Simulation summary

| Formula | Case | Method | Remark | Result |
|---|---|---|---|---|
| ZnO:S (wurtzite, 8.33% of anion sites substituted) | fully relaxed Zn48O44S4 supercell | r2SCAN+rVV10 | - | volume per cation site 24.41 Å³; c/a ratio 1.615; mean internal parameter u 0.3788 |
| aniline adsorbed on GaN(0001), with three F for every four top Ga atoms | coverage 0.95 per nm², intact | rev-vdW-DF2//r2SCAN+rVV10 | not checked against measurements; the slab has an unscreened polarization field; a bond of the surface opens | adsorption energy (negative if bound) -2.78 eV |
| a-In–Ga–Zn–O with cation ratio In:Ga:Zn = 2:3:1 | O atom (neighbours Ga at 1.85 Å (which has 5 O), In at 2.09 Å (4 O), In at 2.12 Å (6 O); 3.87 Å from the defect) at interstitial H (charge -1; as H on metal; nearest metals Ga at 1.6 Å, In at 2.0 Å, Zn at 3.0 Å, Ga at 3.1 Å and In at 3.5 Å) | r2SCAN ΔSCF | not checked against measurements; a learned potential made the glass; usually not the lowest form at this charge; includes a lasting rearrangement of the glass; without the cell's charged background, about 0.2 eV higher per unit of positive charge | core-level O 1s binding-energy shift (relative to its element's mean in the defect-free film) -0.67 eV |
| H_i near the SiO2/Si0.75Ge0.25(110) interface, Si0.75Ge0.25 strained to Si | distance to interface 1 = 1.3 Å, in a-SiO2, CN(O) = 1 at q = +1, CN(Si) = 1 at q = -1 | HSE06 | one site in one model; its rebonding leaves an atom further out short of a bond; this method missed its lab check | isotropic Ge-73 hyperfine coupling of the atom with the most spin (charge state 0) -110.8 MHz |
| SiO2-on-GaN heterostructure with (1-100) substrate orientation | O atom (bonded to 1 H at 0.97 Å, 1 Si at 1.67 Å and 1 Ga at 2.05 Å; bonded to the added H; 1.0 Å into the amorphous SiO2 from the interface) at an N vacancy with added 2 H (charge +3; 0.3 Å into the amorphous SiO2 from the interface) in a stack | HSE06 ΔSCF | atoms' shifts narrowly missed their lab check; one small model of the interface; atoms move off their sites; the passivant doesn't stay bonded at the defect; a lower structure may be missing | core-level O 1s binding-energy shift (relative to the mean line inside the amorphous SiO2 without the defect) 3.34 eV |
| beta-gallium oxide | substitutional palladium impurity at the gallium site (Pd_Ga), charge state +1, at the Ga site coordinated by 6 O at 1.94–2.07 Å | r2SCAN | such values missed their lab check, which had only other elements | initial-state Ga 2p binding-energy shift from the perfect crystal (mean over 4 atoms 3.1 Å from the defect's centre) 0.43 eV; initial-state Ga 2p binding-energy shift from the perfect crystal (one atom 3.3 Å from the defect's centre) 0.40 eV; initial-state Ga 2p binding-energy shift from the perfect crystal (mean over 2 atoms 3.4 Å from the defect's centre, the lower in value of 2 sorts there) 0.36 eV; initial-state Ga 2p binding-energy shift from the perfect crystal (one atom 3.4 Å from the defect's centre, the higher in value of 2 sorts there) 0.43 eV |
| amorphous Ga-Zn oxide (Ga:Zn = 1:2) | O atom (bonded to 2 Ga and 2 Zn at 1.86 to 2.24 Å), defect-free, quenched sample 4 | LAK on r2SCAN geometries | such values missed their lab check; a learned potential made the glass | quadrupole coupling C_Q of ¹⁷O -3.41 MHz |
| zinc-blende indium phosphide | magnesium–silicon complex (Mg_In–Si_In), charge 0, Cs symmetry, local vibrational mode: the 7th highest of 12 found about its light atoms, mostly of atoms other than the defect's Si and Mg, in a phonon gap | r2SCAN | its lab check passed, but had no case like this; further local modes may be missing | isotope shift of the harmonic wavenumber (²⁶Mg in place of ²⁴Mg at the defect's Mg) -0.5 cm-1 |